Simulation summary

At the optB88-vdW//rev-vdW-DF2 level, TaB (Cmcm, #63) (remark: not checked against measurements) shows a Gibbs free energy of formation at 200 °C (harmonic approximation) of -0.752 eV atom⁻¹, a Gibbs free energy of formation at 300 °C (harmonic approximation) of -0.748 eV atom⁻¹ and a Gibbs free energy of formation at 400 °C (harmonic approximation) of -0.744 eV atom⁻¹.

At the PBE0-D3(BJ)/SMD//B3LYP-D4 with 12 explicit outer waters level, the reaction [AsO2(HO2)(OH)]⁻ + H2O2 ⇌ [AsO2(HO2)2]⁻ + H2O in aqueous solution (ligand, in any protonation state: peroxide) (remark: not checked against measurements, and ωB97M-V/SMD's mean absolute error on binding constants is 1.8 log units) shows a logarithm of the equilibrium constant (log_10 K) at 25 °C of -2.4.

According to RPBE//rev-vdW-DF2, the dissociation of adsorbed CH2NH into adsorbed CH2N and H on Mo/N-terminated β-Mo2N(001) has a forward barrier E_a,fwd, referenced to the adsorbed reactant of 1.28 eV and an apparent activation energy relative to the gas-phase reactant of -0.20 eV.

At the PBEsol level, monoclinic (P21/c) HfO2 with Gd on 6.25% of the cation sites and compensating vacancies on 1.56% of the O sites (clamped to the polar phase's (001) plane at -1% biaxial strain, in its own lowest orientation, one quasi-random Hf30Gd2O63 cell) (remark: not checked against measurements) shows a shortest lattice parameter of the pseudocubic cell of 4.986 Å, an intermediate pseudocubic lattice constant of 5.194 Å and a longest pseudocubic lattice parameter of 5.336 Å.

According to r2SCAN ΔSCF on r2SCAN+rVV10 geometries, an N atom (bonded to 2 C and Si) of intact adsorbed SiH(NMe2)3 on InGaZnO4 (amorphous, 6.9 surface OH per nm²) (at a coverage of 0.86/nm²) (remark: not checked against measurements; one small patch, and a learned potential made the glass; the surface is metastable, as it has a lower form; at best metastable, as a reacted form is lower) has a chemical shift ΔE_b of the N 1s core level relative to N with 2 C and one Si as bonded neighbours in an isolated HSi(NMe2)3 molecule of -1.03 eV, a N 1s BE shift (initial-state only, vs. N bound to 2 C and Si in (Me2N)3SiH gas) of -0.10 eV and a final-state (screening) part of the N 1s shift (relative to N bonded to 2 C and Si in gaseous SiH(NMe2)3) of -0.93 eV.

According to DD-PBE0 on HSE06 geometries, substitutional chromium on the silicon site in alpha-quartz SiO2 (P3_221, #154) (charge -2, spin 2, about C2 symmetry, nucleus: Si with 4 O at 1.56 to 1.65 Å, 3.11 Å from the atom with the most spin, mean of 2 alike) has an integrated spin magnetization in the atom's Voronoi volume of 0.004 electrons.

At the HSE06 level, substitutional nitrogen on the oxygen site in polar orthorhombic ZrO2 (Wyckoff 4a site, coordinated by 3 Zr and 1 O, mean neighbour distance 2.23 Å) (remark: the host's gap may be too narrow; not checked against measurements) shows a (3+/4+) defect level above the top of the valence band of 1.12 eV and a (3+/4+) defect level below the bottom of the conduction band of 4.41 eV.

At the ωB97M-V//PBE0-D3(BJ) level, the gas-phase reaction Rh(acac)3 + HF → RhF(acac)2 + Hacac (acac: acetylacetonato) (remark: not checked against measurements) shows a molar enthalpy of reaction, Δ_rH_m, at 298 K of 155.1 kJ/mol, a Gibbs free energy change of the reaction at 298 K and 1 bar of 129 kJ/mol, a Gibbs free energy change of the reaction at 500 K and 1 bar of 110 kJ/mol and a Gibbs free energy change of the reaction at 700 K and 1 bar of 91 kJ/mol.

According to RPBE//rev-vdW-DF2, the reaction Ru(C6H6)(chd)* + O* → Ru(chd)* + cyclo[CH(O)CHCHCHCHCH]* on Ru(10-15) (chd: 1,3-cyclohexadiene) (remark: an earlier saddle may be higher) has a barrier height from the separately adsorbed reactants of 2.13 eV.

At the r2SCAN-D4//ωB97X-D3(BJ) level, formation of a rearranged AlCl(NSi2H6)⁺ ion via e⁻ + AlCl2(NSi2H6) → AlCl(NSi2H6)⁺ + Cl + 2e⁻ in the gas phase (remark: not checked against measurements) shows a thermodynamic threshold (T = 0 K) of 11.88 eV.

At the transition-state theory on HSE06-D3(BJ)//r2SCAN+rVV10 level, the reaction O-H* + RuCpEt(CO)2 → O-Ru(C5H5)(CO)2* + C2H6 (RuCpEt(CO)2 = dicarbonyl(cyclopentadienyl)(ethyl)ruthenium) on a-TiO2 with an OH site density of 4.1 sites/nm² (A = 1.46 nm², P = 10 Pa) (remark: r2SCAN+rVV10 missed its lab check on sticking probabilities; one patch of a glass that a learned potential made) shows an activation energy of the reaction from the adsorbed state, from the local Arrhenius slope at 250 °C of 1.03 eV, a common logarithm of the forward reaction rate coefficient (per second, from the adsorbed state) at 250 °C of 2.6, a log10 of the backward rate constant (s⁻¹) at 250 °C of -2.7 and a log10 γ (γ = reaction probability per collision) at 250 °C of -5.1.

At the r2SCAN+rVV10 level, the 5-cation-layer unsupported (110) slab of polar Pmn2_1 HfO2 (both surfaces with 2 × (2 F in place of one O) per 47 Å² cell each, indexed to a 3.4 Å × 5.1 Å × 3.8 Å cell) (remark: not checked against measurements) shows an E_surf (mean of both faces, relative to the crystal and free HF and H2O at 0 K) of -0.02 J/m², a total energy referenced to the monoclinic (P21/c) bulk crystal and isolated HF and H2O at T = 0 K of 103.6 meV per cation, an energy of the parent bulk crystal relative to the bulk monoclinic (P21/c) phase of 109.9 meV per cation, a ΔE per O → 2 F exchange vs. the bare slab (HF in, H2O out, negative if favorable) of -2.447 eV, an abs(E_vac(top face) − E_vac(bottom face)) of 0.00 eV and a shift in bulk-based ionization potential from the bare-slab value (averaged over both surfaces) of 1.48 eV.

At the ωB97X-D3(BJ) level, gaseous TiH2F2 (name: difluorodihydridotitanium) shows a charge on the Ti atom from Hirshfeld population analysis (HPA) of 0.67 e, a q_Hirshfeld per H atom of -0.12 e and a q_Hirshfeld per F atom of -0.22 e.

According to BEEF-vdW on rescaled rev-vdW-DF2 geometries, atomic O on the Cu(100) surface (1.7 O atoms/nm², most stable site) (remark: the same calculation in rev-vdW-DF2 missed its lab check on pure metals) has a binding energy of O on the surface with respect to gaseous H2O − H2 (negative when exothermic) of 0.46 eV.

According to r2SCAN+rVV10, the etch step *MoO2 + *O → MoO3(g) (the Mo is an adatom, and takes O from the terrace) on Mo(110) bearing 3.6 terrace O per nm² (surface area of 1.12 nm² per cell) (remark: not checked against measurements; a lower path may exist) has an E_act of 1.40 eV, an E_a,reverse relative to an intermediate of 0.42 eV and an overall barrier including desorption (largest rise from any state to a later one) of 7.55 eV.

According to transition-state theory with Eckart tunneling on PW6B95-D3(BJ)//ωB97X-D3(BJ), the gas-phase silylation MoOCl4 + Si2Cl6 → MoO(SiCl3)Cl3 + SiCl4 (remark: not checked against measurements) has a log10(k_∞/cm³ molecule⁻¹ s⁻¹) at 100 °C of -39.4, a log10(k_∞/cm³ molecule⁻¹ s⁻¹) at 200 °C of -34.4, a log10(k_∞/cm³ molecule⁻¹ s⁻¹) at 300 °C of -31.1 and a log10(k_∞/cm³ molecule⁻¹ s⁻¹) at 400 °C of -28.8.

According to r2SCAN+rVV10, polar Pca2₁ ZrO2 with cation-site fractions of 6.25% Sr and 6.25% Mo (zero stress, one Zr28Sr2Mo2O64 special quasirandom structure (SQS)) has a V/N_cation of 34.46 Å^3 and an avg. polar displacement of anions vs. ideal fluorite lattice sites of 0.265 Å.

At the HSE06 level, antisite silicon on the nitrogen sublattice complexed with a nitrogen-site vacancy in β-Si3N4 (N sites: CN = 3 to Si, d_avg = 1.73 Å, and CN = 3 to Si, d_avg = 1.74 Å, M = 1 μB (q = +1), 0 μB (q = 0), metastable at q = 0) (remark: such barriers missed their lab check, and real ones can be far lower) shows a Marcus barrier for conduction-band electron capture by the +1 charge state of 2.22 eV and a non-radiative hole-capture barrier by Marcus theory, starting from charge state 0 of 0.31 eV.

According to r2SCAN+rVV10, the reaction O-H* + Ru(EtCp)(NC4H4) → O-Ru(EtCp)* + pyrrole (Ru(EtCp)(NC4H4) = (ethylcyclopentadienyl)(pyrrolyl)ruthenium) on TiN(111) capped by 1 ML O in the next-layer N positions, with one in three O bearing H (A = 0.93 nm² per cell) (remark: this method missed its lab check on barriers; a higher saddle may lie on the way; an unconfirmed saddle) has a surface reaction barrier starting from the adsorbed state of 1.55 eV and a saddle-point energy relative to the isolated reactants of 0.20 eV.

At the ωB97X-D3(BJ) level, gaseous InMe(tBu) (name: (tert-butyl)(methyl)indium) shows a charge on the In atom from Hirshfeld population analysis (HPA) of 0.34 e, a methyl ligand charge (Hirshfeld) of -0.20 e, a q_Hirshfeld(tBu) of -0.14 e, an In Hirshfeld spin population of 0.66, a Hirshfeld spin population on CH₃ of 0.12 and a Hirshfeld spin population on the tert-butyl ligand of 0.22.

According to r²SCAN, a Zn atom (with a share of the trapped electrons; neighbours O at 1.96 and 2.01 Å; nearest metal Zn at 2.45 Å; 1.54 Å from the defect) at an O vacancy holding one H (charge -1; as H on metal; the missing O was bonded to 1 Ga and 3 Zn; nearest metals Zn at 1.5 Å, Zn at 1.6 Å, Zn at 1.8 Å, Zn at 2.0 Å and Zn at 3.3 Å) in a-GaZnO (Ga:Zn = 1:2) (remark: not checked against measurements; a learned potential made the glass; metals trap two of the electrons, and in HSE06 such forms are almost never as stable as charge +1; without the cell's charged background, about 0.2 eV higher per unit of positive charge; with the core hole its sign may differ) has an initial-state contribution to the Zn 1s binding energy shift from the average over Zn atoms in the defect-free film of 1.30 eV and an initial-state ΔBE(Zn 1s) vs. the same atom without the defect of 1.04 eV.

At the optB86b-vdW on r2SCAN geometries level, substitutional tin on the titanium site in Ti5Si3 (P6_3/mcm, #193) (lowest-energy inequivalent site, rich limits bounded by the elemental phases or spontaneous vacancy formation, competing compounds not considered) (remark: not checked against measurements) shows an E_sol(Sn), Ti-rich, μ_Sn = E_bulk(Sn) of 2.05 eV and an E_sol(Sn), Si-rich, μ_Sn = E_bulk(Sn) of 0.81 eV.

At the B2GP-PLYP-D3(BJ)//ωB97X-D3(BJ) level, the gas-phase dissociation MoPhF5 → MoPhF4 + F (remark: not checked against measurements) shows a dissociation energy at 0 K of 3.03 eV.

According to PBEsol on HSE06 geometries, substitutional iron on the gallium site in β-Ga2O3 (C2/m, #12) (charge +1, spin 2, on the Ga site with 6 O at a mean 2.00 Å, about C1 symmetry, nucleus: O with 3 Ga at 1.86 to 2.04 Å and 1 Fe at 2.16 Å, 2.16 Å from the atom with the most spin) (remark: the ground state is unsure) has a ¹⁷O A_iso of -12.5 MHz, a ¹⁷O anisotropic HFCC A_aniso (A∥ = A_iso + 2A_aniso) of -4.03 MHz, a ¹⁷O quadrupole coupling constant of -2.36 MHz and an integrated spin magnetization in the atom's Voronoi volume of 0.097 electrons.

According to ωB97M-V//ωB97X-D3(BJ), the gas-phase dissociative electron attachment e⁻ + nPr → C2H5 + CH2⁻ (parent molecule: propyl radical) (remark: not checked against measurements) has a thermodynamic threshold (T = 0 K) of 3.54 eV.

At the B3LYP-D4/C-PCM with no outer waters level, the monocation [Ni(C7H5O2)(H2O)5]⁺ in water solution (octahedral, triplet, ligand bound by 1 carboxyl O; ligand, in any protonation state: benzoate) shows a highest harmonic vibrational frequency of 3825 cm^-1.

At the PBEsol level, SrTiO3 perovskite with 2 Ta on Ti sites and 1 strontium vacancy per 4 f.u. (most favorable arrangement found, cell and ions relaxed, space group C2, referred to pseudo-cubic axes a ≤ b ≤ c) (remark: not checked against measurements) shows a length of lattice vector a of 3.906 Å, a cell parameter along the b axis of 3.920 Å, a unit-cell dimension c of 3.932 Å, a cell volume per formula unit of 60.19 Å^3 and a mean metal–anion–metal bridging angle between octahedra of 170.3 degrees.

At the HSE06 level, interstitial H near the interface of HfO2 on Si(001) (0.6 Å into the Si from interface 1, the upper (001) face of Si against HfO2, bonded to 1 O at charge +1, bonded to 1 Hf + 1 Si at charge -1) (remark: one site in one model; its depth differs with its charge; this method missed its lab check) shows a defect effective U parameter centered on charge state 0 of -1.69 eV.

At the PBEsol level, wurtzite AlN with Sc on 25% of the cation sites, with the dopants filling adjacent basal planes in turn (stress-free, Al36Sc12N48 cell, uniform polarization reversal through the layered hexagonal structure) (remark: not checked against measurements) shows a switching barrier E_b of 117.5 meV per formula unit and an energy of the switched state relative to the initial state, with the dopant sites unchanged of -0.3 meV per formula unit.

According to HSE06, tetragonal (P42/nmc) HfO2 with Sn on 6.25% of the cation sites and uncompensated vacancies on 3.12% of the O sites (stress-free, one quasi-random Hf30Sn2O62 cell) (remark: not checked against measurements; the tetragonal cell is distorted, and is tetragonal only on average) has a computed band gap (counting any defect levels) of 3.99 eV.

At the harmonic transition-state theory on rev-vdW-DF2 level, the reaction Si3H8* + F* → SiH3SiH2SiH2* + HF* on Si-terminated C54-TiSi2(111) (remark: this method missed its lab check on barriers) shows a log₁₀(k_1/s⁻¹), forward step, per site with θ = 1 for each adsorbed reactant, T = 200 °C of -2.5, a log₁₀(k_1/s⁻¹), forward step, per site with θ = 1 for each adsorbed reactant, T = 300 °C of 0.2, a log₁₀(k_1/s⁻¹), forward step, per site with θ = 1 for each adsorbed reactant, T = 400 °C of 2.0 and a log10 of the site-normalized backward rate constant in s⁻¹ at unit coverages, 300 °C of 6.3.

At the HSE06 level, In on Sn's site in rutile SnO2 (P42/mnm) (in its lowest form at each charge) (remark: the supercell may bias an open shell's anisotropy; not checked against measurements) shows a gradient of formation energy against tensile biaxial strain, (001) plane, charge +1, p-type limit (E_F at VBM) of -97 meV/% and a rate of change of formation energy with axial tensile strain, stress applied along [100] only, charge +1, electron chemical potential at the valence band maximum of -20 meV/%.